pristine TiN(100), reaction [CHO2]* + Mo(CO)6 → [CHO2]Mo(CO)5* + CO at a full inhibitor layer of HCOOH (bound by HCOOH → CHO2* + ½ H2; 5.6 per nm²), less one molecule per cell,, A = 1.78 nm², P = 10 Pa; transition-state theory on r2SCAN+rVV10 (remark: not checked against measurements; from a constrained structure, not a true saddle; its electronic state is in doubt; with estimated vibrations); Arrhenius activation energy Ea with the adsorbed state as initial state, T = 250 °C: 1.65 eV; log10 of the prefactor of the reaction from the adsorbed state in s⁻¹ at 250 °C: 13.1; log10 of the first-order rate constant for reaction of the adsorbed species, in s⁻¹, at 250 °C: -2.8
hydroxylated hexagonal La2O3(0001), with 10.0 OH per nm², reaction Ru(dmbd)(CO)3 → Ru(dmbd)(CO)2* + CO (Ru(dmbd)(CO)3 = tricarbonyl(2,3-dimethylbutadiene)ruthenium), 1.20 nm² cell; r2SCAN+rVV10 (remark: not checked against measurements; the slab has a lower form; the surface has many forms, and lower ones may exist); reaction energy before product desorption, relative to the separated reactants: -0.21 eV; ΔEr for non-interacting reactants going to non-interacting products: 0.05 eV; energy of desorption of the volatile product: 0.26 eV
chlorinated monoclinic HfO2(-111) surface with 2.3 terminal and 6.9 bridging Cl atoms per nm², MoO2Cl2 adsorbed, in-plane cell area 1.31 nm²; ωB97M-V//r2SCAN+rVV10 (remark: not checked against measurements; includes the strain of a crowded layer); molecular ΔE_ads (negative for binding): -0.52 eV
amorphous SiO2 with 4.1 OH per nm², reaction [C8H17O3P]H* + MoCl5 → [C8H17O3P]MoCl4* + HCl at a full inhibitor layer of octylphosphonic acid (bound by OctPO3H2 + OH* → PC8H18O3* + H2O; 4.1 per nm²), 1.45 nm² cell, gas at 10 Pa; transition-state theory on r2SCAN+rVV10 (remark: not checked against measurements; a higher saddle may lie on the way; no saddle was found; one patch of a glass that a learned potential made; the products lie above the transition state; the slab has a lower form; with estimated vibrations); lg of the reactive collision probability at the surface at 400 °C: -11.3